Calculated properties

r2SCAN ΔSCF on r2SCAN+rVV10 geometries run on p(2×2) asymmetric-dimer reconstruction of clean Ge(100), surface Ge atom (bonded to 3 Ge, and to Ge of the adsorbate; 0.4 Å below the adsorbate-free surface's top heavy atom) beside reacted GeH4 (split into GeH3 (on Ge) and H (on Ge)), areal coverage of 0.78 per square nanometer (remark: its lab check passed, but had no case like this; a 3p hole stands in for the 3d one; other products may be lower) finished: Ge 3d5/2 XPS peak position on a binding-energy scale zeroed at the adsorbate-free surface's vacuum level and calibrated with one measured line = 34.02 eV, Ge 3d5/2 relative binding energy (substrate line set to zero) = 0.22 eV, ΔBE_initial(Ge 3d5/2) vs. substrate peak = 0.17 eV, screening component of the substrate-referenced germanium 3d5/2 binding-energy shift = 0.05 eV
r2SCAN+rVV10 run on Si(100)-(2×1)-H phase with all dimers doubly occupied as H–Si–Si–H, gain peak (mostly the Si-H stretch of SiH bonded to three Si) in the infrared difference spectrum (after less before, reacting groups only, field normal to the surface, 20 cm-1 line width) of the step Si-H* + HfBr4 → Si-HfBr3* + HBr, cell covering 1.2 square nanometres (remark: the product may have lower forms) finished: harm. freq. = 2182 cm^-1
DD-PBE0 on HSE06 geometries run on GaN, Na replacing Ga, charge -1, spin 1/2, about Cs symmetry, nucleus: Ga with 4 N at 1.94 to 1.95 Å, 3.43 Å from the atom with the most spin (remark: the isotropic part lacks core polarization) finished: isotropic hf interaction constant a of ⁶⁹Ga = -10.1 MHz, ⁶⁹Ga anisotropic hyperfine parameter b (A∥ = a + 2b) = 0.49 MHz
CCSD(T)//PBE0-D3(BJ) run on gas-phase reaction Al3H3(CH3)6 → 3 AlH(CH3)2 (remark: not checked against measurements) finished: enthalpy of dissociation at 298 K = 243.4 kJ mol⁻¹
rev-vdW-DF2 run on AlH(CH₃)F adspecies on the Al termination of RuAl(100) (remark: this method missed its lab check) finished: binding energy to the surface (negative if bound) = -2.35 eV, reaction energy to form it from solid aluminum and gaseous CH₄, HF and H₂ = -2.63 eV
transition-state theory on r2SCAN+rVV10 run on bare TiN(100), reaction [C4H12NSi]* + Hf(NMe2)4 → NMe2* + [C4H12NSi]Hf(NMe2)3* (Hf(NMe2)4 = tetrakis(dimethylamido)hafnium) at a full inhibitor layer of bis(dimethylamino)dimethylsilane (bound by SiMe2(NMe2)2 → SiC4H12N* + C2H6N*; 1.1 per nm²), less one molecule per cell,, 1.78 nm² cell, gas at 10 Pa (remark: not checked against measurements; from a constrained structure, not a true saddle; its electronic state is in doubt; with estimated vibrations) finished: log10 of the pre-exponential factor for the reaction from the adsorbed state in s⁻¹ at 250 °C = 13.1, lg(k/s⁻¹) for the reaction starting from the adsorbed state, 250 °C = -36.4
HSE06 on r2SCAN geometries run on amorphous phase of In-Ga-Zn-O with 1:3:2 cation stoichiometry, O vacancy (charge +1; the missing O was bonded to 1 In, 1 Ga and 1 Zn; nearest metals Ga at 1.7 Å, Zn at 2.0 Å, In at 2.5 Å, Ga at 3.1 Å and In at 3.5 Å) (remark: not checked against measurements; a learned potential made the glass; this form is never the stable one in HSE06) finished: second-moment width √M2 of the full In, Ga and H ESR hyperfine envelope = 61.5 mT, root-mean-square width of the entire electron spin resonance spectrum arising from indium, gallium and hydrogen hyperfine interactions (neglecting the nucleus that broadens it most) = 5.0 mT, spin-density participation ratio normalised to a cell of about 170 atoms = 0.038
RPBE on r2SCAN+rVV10 geometries run on one Na atom on a free-standing 1H-MoS₂ sheet with an O impurity on one S site of the upper surface (remark: the same calculation in r2SCAN+rVV10 missed its lab check) finished: binding energy at the most stable site, relative to the free atom (positive = bound) = 1.22 eV, transition-state energy for penetration relative to the free atom = 6.52 eV, energy change from an adatom on the pristine sheet to the most stable site = -0.35 eV, ETS for penetration vs. adatom on the pristine sheet = 7.39 eV
HSE06 on r2SCAN+rVV10 geometries run on t-HfO₂ (110) slab in vacuum (P42/nmc, 8 cation layers), bare slab, lateral cell dimensions optimized, areas based on the original cut, indices in the 3.6 × 3.6 × 5.2 Å basis (remark: not checked against measurements; the k-mesh can miss a band edge) finished: mean electron affinity χ of the two faces, referenced to the bulk conduction band minimum = 2.87 eV
HSE06 hybrid DFT run on Ni3Sn-type ZrNi₃, after r2SCAN structural relaxation finished: ⟨vF⟩ = 4.58 ×10⁵ m/s
HSE06 hybrid DFT run on N_O in amorphous In-Zn oxide (In:Zn = 2:1), parent site O, CN = 4: Zn (1.98 Å), In (2.12, 2.12, 2.59 Å) (remark: a learned potential made the glass; not checked against measurements, and a related check on crystals missed; the RPA puts such levels lower in energy; one site in one model) finished: (−1/+1) CTL below the CBM = 0.51 eV
r2SCAN+rVV10 on r2SCAN geometries run on Rb atom dissolved interstitially in amorphous Si₃N₄, EF = (E_VBM + E_CBM)/2 (remark: not checked against measurements; a learned potential made the glass; the guest binds to a flaw of the glass in some cells) finished: thermodynamically stable charge state = 1 e
harmonic transition-state theory on RPBE//rev-vdW-DF2 run on loss of one Cl atom from adsorbed SiCl₄ to the surface, forming SiCl₃* and Cl*, on Si-terminated NiSi₂(111) (remark: the reactant is unbound in this method, so this means little) finished: lg(k_fwd/s⁻¹) at 200 °C = 1.3, lg(k_fwd/s⁻¹) at 300 °C = 3.2, lg(k_fwd/s⁻¹) at 400 °C = 4.5
r2SCAN+rVV10 run on TiO₂ (rutile phase, 8-f.u. supercell, 4 Ti replaced with Te), single quasirandom supercell with P1 symmetry at zero stress (remark: not checked against measurements; functionals give different forms of the rutile cell) finished: effective coordination number (ECoN) of Te = 3.6, maximum Te displacement from the ideal position = 0.34 Å, maximum O displacement from the ideal position = 0.59 Å
DFT (PBEsol) run on Mo_5 cluster supported on a WSe₂ monolayer, best structure from the search, no reaction with the substrate (remark: the same calculation in r2SCAN+rVV10 missed its lab check; rests on an intact structure that is metastable against reacting with the surface) finished: ΔE for detaching one adatom to infinite separation on the surface = 4.55 eV, ΔE of fission into supported clusters of size 3 and 2 = 4.75 eV
r2SCAN+rVV10 run on unsupported (100) nanosheet comprising 6 cationic layers of orthorhombic Pca21-Hf₀.₅Zr₀.₅O₂, [001] polar axis, Hf and Zr on alternating atomic planes, NH₃ adsorbed on both surfaces at 2 per 26 Å² each (remark: not checked against measurements) finished: effective coordination number (ECN) in cation layer 1, counting from the positively polarised face = 5.6, effective coordination number (ECN) in cation layer 2, counting from the positively polarised face = 6.2, effective coordination number (ECN) in cation layer 3, counting from the positively polarised face = 6.6, effective coordination number (ECN) in cation layer 4, counting from the positively polarised face = 6.7, effective coordination number (ECN) in cation layer 5, counting from the positively polarised face = 6.6, effective coordination number (ECN) in cation layer 6, counting from the positively polarised face = 6.4
HSE06 hybrid DFT run on substitutional Sn on an Ga site with added H near the amorphous HfO₂/amorphous InGaZnO₄ interface, at a depth of 6.2 Å in amorphous InGaZnO₄ from interface 1 (remark: one site in one model) finished: spin-only total magnetic moment of the supercell, charge state 0 = 0.00 μ_B
HSE06 on r2SCAN geometries run on 4H-SiC:Te (P63mc, 1.56% of Si sites, [Te] = 7.6×10²⁰ cm⁻³), ordered array of neutral impurities on hexagonal (h) sites, 4 nearest-neighbor C, pure host's r2SCAN lattice, local symmetry 3m, spin-orbit coupling neglected (remark: not checked against measurements; another form is close in energy, and other methods may prefer it) finished: VBM energy of the doped crystal relative to the pristine VBM, after alignment at the host cores = -0.030 eV, valence-band-edge spectral weight after doping = 99 %, tellurium character of the valence band edge = 0.6 %, shift of the conduction band minimum on doping, referenced to the host atomic cores = -0.020 eV, spectral weight retained by the conduction band edge = 84 %, atom-projected weight of Te at the conduction band edge EC = 3.4 %
DFT (PBEsol) run on single Cu atom adsorbed on the Ir(111) surface at 1/4 ML Cl coverage (remark: the adatom is metastable, as it's lower once it enters or rearranges the surface; the added element's arrangement is assumed) finished: adatom–Cl bond length (shortest) at the most stable site = 2.15 Å, adatom z coordinate at its ground-state site, with the clean surface's topmost atom at z = 0 = 0.28 Å, net atomic charge from Bader analysis at the most stable site = 0.55 e, abs(μ_spin) on the adatom (Hirshfeld, lowest site) = 0.00 μ_B
transition-state theory on rev-vdW-DF2//r2SCAN+rVV10 run on bare (0001) face of ruthenium, reaction Ru(tmm)(CO)3 → Ru(tmm)(CO)2* + CO* (Ru(tmm)(CO)3 = tricarbonyl(trimethylenemethane)ruthenium) at a full inhibitor layer of isopropanol (bound by iPrOH → C3H7O* + ½ H2; 3.8 per nm²), less one molecule per cell,, 1.57 nm² periodic slab, gas held at 10 Pa (remark: not checked against measurements; an unconfirmed saddle; the inhibitors move aside, over an unknown barrier; with estimated vibrations) finished: Arrhenius activation energy of the reaction from the adsorbed state at 250 °C = 0.25 eV, lg(k/s⁻¹) for the reaction starting from the adsorbed state, 250 °C = 10.7, common logarithm of the rate coefficient for the reverse process (per second) at 250 °C = 10.2, log10 of forward reaction events per site per second at 250 °C, disregarding the reverse reaction = 4.2
LAK on r2SCAN geometries run on amorphous phase of In-Ga-Zn-O with 1:3:6 cation stoichiometry, O atom (bonded to 1 Ga and 3 Zn; 3.54 Å from the defect) at an O vacancy holding two H (charge +2; as one H on metal and a hydroxyl; the missing O was bonded to 1 In, 1 Ga and 2 Zn; nearest metals Ga at 1.9 Å, Zn at 2.0 Å, Zn at 2.2 Å, In at 3.1 Å and Ga at 3.5 Å) (remark: such values missed their lab check; a learned potential made the glass) finished: ¹⁷O C_Q = 1.83 MHz
r2SCAN+rVV10 run on orthorhombic Pca2_1 HfO₂ with Al and Sc on 6.25% and 6.25% of the cation sites and compensating V_O on 3.12% of the O sites, 0 GPa, Hf₂₈Al₂Sc₂O₆₂ quasirandom supercell, single configuration finished: mass density = 9.706 g/cm^3, ω_eff of the polar phonons = 241 cm^-1
LAK with a full core hole on r2SCAN geometries run on amorphous phase of In-Ga-Zn-O with 10:1:1 cation stoichiometry, O atom (neighbours In at 2.16 Å (which has 6 O), In at 2.19 Å (5 O), In at 2.21 Å (5 O), In at 2.41 Å (6 O); 1.77 Å from the defect) at an O vacancy (charge +2; the missing O was bonded to 3 In; nearest metals In at 1.7 Å, In at 2.3 Å, In at 2.4 Å, In at 3.1 Å and In at 3.3 Å), spectrum broadened by 1 eV, photon energies calibrated using the experimental ZnO peak (remark: not checked against measurements; a learned potential made the glass; includes a lasting rearrangement of the glass) finished: absolute height of the 1st of 3 peaks in the oxygen K-edge absorption spectrum = 1.21 Mb, maximum cross-section σ_max of O K-edge absorption peak 2 of 3 = 0.67 Mb, maximum cross-section of the 3rd of 3 peaks in the O K-edge absorption spectrum = 0.59 Mb
scalar-relativistic MP2 run on isolated neutral Fe–I diatomic system, pair energy minus the sum of the isolated-atom energies, lowest state found (remark: not checked against measurements; less sure, as one determinant describes the pair poorly) finished: E_int at R = 1.2 Å = 68.28 eV, E_int at R = 2.2 Å = -1.646 eV
r2SCAN meta-GGA run on amorphous indium-zinc oxide (5:1 In:Zn), O atom (bonded to 3 In and 1 Zn; 2.82 Å from the defect) at an O vacancy holding one H (charge +1; as H on metal; the missing O was bonded to 4 In; nearest metals In at 2.2 Å, In at 2.3 Å, In at 2.5 Å, In at 2.7 Å and Zn at 2.9 Å) (remark: such values missed their lab check; a learned potential made the glass; the sign means little, as η is near 1) finished: ¹⁷O C_Q = -1.93 MHz, η (EFG) = 0.90
ωB97M(2)//PBE0-D3(BJ) run on gas-phase reaction Ni(dmap)2 + H2 → NiH(dmap) + Hdmap, dmap: 1-dimethylamino-2-propoxo (remark: not checked against measurements; the saddle lies below the separated products; a ground state's spin is unsure; the products need a change of spin; oxidative addition wasn't searched) finished: ΔH^‡ at 298 K for one step, referenced to isolated reactants = 161.9 kJ mol⁻¹
r2SCAN ΔSCF on r2SCAN+rVV10 geometries run on clean α-Al₂O₃(0001), N atom (in C9H24HfN3; bonded to 2 C and Hf) of the adsorbed product of the step Hf(NEtMe)4 → Hf(NEtMe)3* + NEtMe*, areal coverage of 0.73 per square nanometer (remark: its lab check passed, but had no case like this; the product may have lower forms) finished: N 1s XPS peak position on a binding-energy scale zeroed at the adsorbate-free surface's vacuum level and calibrated with one measured line = 402.62 eV
scalar-relativistic CCSD(T) run on isolated neutral Ca–Cr diatomic system, spin treatment: unrestricted, state: lowest found (remark: unlike r2SCAN's) finished: number of unpaired electrons (nα − nβ) at r = 0.9 Å = 0.00, number of unpaired electrons (nα − nβ) at r = 1.1 Å = 2, number of unpaired electrons (nα − nβ) at r = 1.2 Å = 2, number of unpaired electrons (nα − nβ) at r = 1.3 Å = 2, number of unpaired electrons (nα − nβ) at r = 1.4 Å = 2, number of unpaired electrons (nα − nβ) at r = 1.5 Å = 2
harmonic transition-state theory on r2SCAN+rVV10//rev-vdW-DF2 run on Langmuir–Hinshelwood step MoOCl₃* + BH₂* → MoOCl₂* + BH₂Cl* on Mo(110) (remark: the same calculation in rev-vdW-DF2 missed its lab check on barriers; only an estimate, as no saddle converged) finished: log₁₀(k1/s⁻¹), forward step, per site with θ = 1 for each adsorbed reactant, T = 200 °C = -1.0, log₁₀(k1/s⁻¹), forward step, per site with θ = 1 for each adsorbed reactant, T = 300 °C = 1.4, log₁₀(k1/s⁻¹), forward step, per site with θ = 1 for each adsorbed reactant, T = 400 °C = 3.1, log10 of the reverse rate constant in s⁻¹ at 300 °C, per site at unit coverages = 8.7
harmonic transition-state theory on rev-vdW-DF2 run on the reaction CH3C(CH2)NH2* → CH3C(CH)NH2* + H* on Rh(111) (remark: this method missed its lab check on barriers) finished: lg(k_fwd/s⁻¹) at 200 °C = 10.4, lg(k_fwd/s⁻¹) at 300 °C = 10.8, lg(k_fwd/s⁻¹) at 400 °C = 11.1, log10 of the reverse rate constant in s⁻¹ at 300 °C, per site at unit coverages = 7.7, base-10 logarithm of the reactive sticking coefficient at 300 °C = 0.0
HSE06 on r2SCAN+rVV10 geometries run on wurtzite GaN with Sc on 41.7% of the cation sites, (0001) film at -1% biaxial strain, one quasi-random Ga28Sc20N48 cell, lowest unconstrained path found for polarization reversal in 48 formula units finished: calculated bandgap energy (at the transition state) = 3.51 eV
optB88-vdW//rev-vdW-DF2 run on the reaction Ta((CH3)3CN)(NH3)* → Ta((CH3)3CNH)(NH2)* on N-terminated ε-TaN(10-11) (remark: this method puts whole depositions too far uphill) finished: ΔE_rxn (species adsorbed separately) = -0.63 eV